crystal; space group; system; method; remark; result
MgInSnBi; P4mm, no. 99; -; DFT-PBEsol; -; "electronic DOS in a window of about ±0.2 eV centered on the Fermi energy 0.443 states/eV per atom; mean Fermi velocity ⟨vF⟩ 9.295 10⁵ m/s"
VRuNiPt; Pmmm, no. 47; -; OFR2; doubtful: it includes the strain energy of another functional's geometry; formation energy per atom -0.3 eV per atom
MnFe4Al3; P4/mmm, no. 123; [001] axis strained uniaxially by -1%; PBEsol+DMFT; -; calculated bandgap 0.0 eV
Pb5HgSSe5; R3, no. 146; -; AM05; -; calculated bandgap 0.6 eV